{"formula": "bcc Fe", "sg": "Im-3m", "xc": "DFT (PBE)", "elastic stiffness coefficient c12 [GPa]": 151.2, "elastic stiffness coefficient c44 [GPa]": 106.7, "largest single-site spin moment (m_max) [μ_B]": 2.206, "observed": "C12 146.5 GPa (α, single crystal, 293 K, ultrasonic), C44 112 GPa (bcc, single crystal, 298 K), ordered moment 2.2 μB (bcc, for Fe, 0 K, neutron diffraction)"}
{"formula": "VFe", "sg": "Pm-3m", "case": "on the lattice of VRu", "xc": "DFT (PBEsol)", "remark": "doubtful", "elastic stiffness coefficient c12 [GPa]": 54.62, "elastic stiffness coefficient c44 [GPa]": 55.44, "largest single-site spin moment (m_max) [μ_B]": 1.600, "observed": "unstrained VFe (Pm-3m): ordered moment 0.9 μB (for Fe, ordered alloy, sublattice average, slight atomic disorder, neutron diffraction)"}